Computed values

α-cristobalite SiO2(101) with 4.9 single silanols per nm², C atom (bonded to 3 H and C; one of 6 alike) of intact adsorbed La(iPrCp)3, coverage 0.61 per nm² by HSE06 ΔSCF on r2SCAN+rVV10 geometries (remark: its lab check passed, but had no case like this) => C 1s core-electron binding energy (CEBE) from the adsorbate-free substrate's vacuum level on a scale anchored to one measured line 289.77 eV
Ru(0001), with a quarter layer of O in hcp hollows (2×2), N atom (bonded to 2 C and Mo; N-C 1.46 Å, N-Mo 1.96 Å) of intact adsorbed Mo(NMe2)4, coverage 0.99 per nm² by RPBE ΔSCF on r2SCAN+rVV10 geometries (remark: its lab check passed, but had no case like this; partly dissociated, with a bond stretched by over 18%) => Fermi-referenced N 1s XPS binding energy calibrated to a single measured peak 398.15 eV
samarium-doped HfO2, monoclinic P21/c polymorph, 6.25% cation-site substitution, 1.56% of O sites vacant as compensation, stress-free, one quasi-random Hf30Sm2O63 cell by PBEsol (remark: not checked against measurements; 4f levels left out) => computed band gap (counting any defect levels) 3.89 eV
Si2N2O in the amorphous state, reaction Si-N + H2O → Si-OH + H-N of one molecule with one Si-N bond, lowest found in a search over such bonds by r2SCAN+rVV10 (remark: this method missed its lab check on reaction energies; a learned potential made the glass) => reaction energy ΔE referenced to the isolated molecule and the bare glass, negative if favorable -1.98 eV
HfSiO4-on-silicon system with (001) substrate orientation, O atom (bonded to 1 Si at 1.64 Å and 2 Hf at 2.09 to 2.31 Å; 1.0 Å into the amorphous HfSiO4 from the interface) in a stack by r2SCAN ΔSCF on HSE06 geometries (remark: atoms' shifts narrowly missed their lab check; one small model of the interface) => O 1s CLS vs. mean BE inside a-HfSiO4 -0.14 eV
fcc Rh symmetric tilt Σ5 (310)/[001] GB with O solute, one solute atom per 0.91 nm² by PBEsol (remark: the same calculation in r2SCAN missed its lab check) => minimum segregation energy over all sites, relative to an interstitial site in bulk Rh (negative if bound) -1.53 eV
gas-phase dissociative ionization e⁻ + BMe2(NMe3) → BMe(NMe3)⁺ + CH3 + 2 e⁻ by ωB97M-V//ωB97X-D3(BJ) (remark: not checked against measurements) => thermochemical reaction threshold ΔE(0 K) 8.92 eV
OH-covered Cu2O(100) (5.6 bridging OH per nm²), a model for native Cu oxide, reaction Hf(MeCp)2Me(OMe) → Hf(MeCp)2(OMe)* + Me* (Hf(MeCp)2Me(OMe) = methoxo(methyl)bis(methylcyclopentadienyl)hafnium), 1.43 nm² cell, gas at 10 Pa by transition-state theory on rev-vdW-DF2//r2SCAN+rVV10 (remark: this method missed its lab check on sticking probabilities; the product can fall back, so it assumes a further step that takes 1 s; with estimated vibrations) => log10 of the net rate per site in s⁻¹ at 150 °C, ignoring competing reactions -8.5, log10 of the net rate per site in s⁻¹ at 250 °C, ignoring competing reactions -7.7, log10 of the net rate per site in s⁻¹ at 350 °C, ignoring competing reactions -8.1, log10 of the net rate per site in s⁻¹ at 450 °C, ignoring competing reactions -9.3
Si–N bond cleavage in Si(NH2)2(OH)-NHSiH3 (silicon nitride cluster model) via acid hydrolysis with aqueous H3O⁺, 3 further explicit waters, etchant at 1 mol/L, associative path by r2SCAN-D4/SMD//B3LYP-D4 (remark: this method missed its lab check) => complexation free energy at 25 °C (reactant complex minus separated reactants) -24.2 kJ mol⁻¹, Gibbs free energy of the first transition state (Si-O bond formation) relative to the separated reactants at 25 °C -1.6 kJ mol⁻¹, relative free energy ΔG of the adduct IM1 at 25 °C (separated reactants taken as zero) -22.3 kJ mol⁻¹, Gibbs free energy of TS2 (3 H transfers) relative to the separated reactants at 25 °C -15.5 kJ mol⁻¹, ΔG(IM2) relative to isolated reactants (adduct, T = 25 °C) -69.7 kJ mol⁻¹, free energy of the Si–O bond-forming transition state TS3 relative to the isolated reactants at 25 °C -20.0 kJ mol⁻¹
a-In–Ga–Zn–O with cation ratio In:Ga:Zn = 3:1:2, O atom (bonded to 2 In, 1 Ga and 1 Zn; 2.74 Å from the defect) at an O vacancy (charge 0; the missing O was bonded to 2 In and 1 Ga; nearest metals In at 1.5 Å, In at 1.6 Å, Ga at 2.9 Å, Ga at 3.1 Å and In at 3.4 Å) by LAK on r2SCAN geometries (remark: such values missed their lab check; a learned potential made the glass; it may ionize in a larger cell; includes a lasting rearrangement of the glass) => C_Q(¹⁷O) 2.66 MHz
pseudomorphic Os on Pd(110), 2 monolayers by r2SCAN+rVV10 (remark: the slab's magnetism may be an artefact) => vacuum level relative to the Fermi level 4.81 eV, minimum first-layer–substrate Pd distance 2.83 Å, Bader charge per atom in the first layer 0.08 e, unsigned Hirshfeld spin moment per atom in the outermost layer 0.05 μ_B, top-layer d-band centroid relative to the Fermi energy -1.61 eV
NiAl (Pm-3m), dissolved Ru, rich limits set by the pure elements or spontaneous vacancies, ignoring other compounds by r2SCAN (remark: this method missed its lab check; this route is in doubt) => activation energy for Al-vacancy-mediated diffusion at equilibrium under Ni-rich conditions, referenced to the most stable site 3.87 eV, equilibrium Ea for Al-vacancy-assisted diffusion from the ground-state site, Al-rich 7.04 eV
the gas-phase dissociative electron attachment e⁻ + GaF2(NH2) → GaF2⁻ + NH2 by B2GP-PLYP-D3(BJ)//ωB97X-D3(BJ) (remark: not checked against measurements) => thermochemical reaction threshold ΔE(0 K) 0.88 eV
elementary step MoO2(NH2)Br2* → MoO2Br2* + NH2* on the Mo/N termination of β-Mo2N(001) by rev-vdW-DF2 (remark: further bonds break past the saddle) => Mo-N bond length in the transition state (breaking bond) 2.85 Å, abs(ν_imag) at the TS, rigid slab 168 cm⁻¹, q_Bader(ads) at the TS -1.68 e, zero-point energy correction to the forward activation energy -0.03 eV
amorphous indium zinc oxide with an atomic In:Zn ratio of 1:1, In atom (neighbours O at 2.11, 2.12, 2.14, 2.15 and 2.16 Å; nearest metal Zn at 3.19 Å; 2.42 Å from the defect) at interstitial H (charge +1; as a hydroxyl; nearest metals Zn at 2.2 Å, Zn at 2.3 Å, In at 2.4 Å, Zn at 2.8 Å and In at 2.9 Å) by HSE06 on r2SCAN geometries (remark: such values missed their lab check, which had only other elements; a learned potential made the glass) => quadrupole coupling constant C_Q of ¹¹⁵In 237 MHz, ηQ 0.39
single Ru atom adsorbed on clean ZrN(100) by RPBE (remark: the same calculation in r2SCAN+rVV10 missed its lab check on metal adatoms; the program warned about an electronic state) => adsorption energy relative to the free atom (negative = bound) -3.973 eV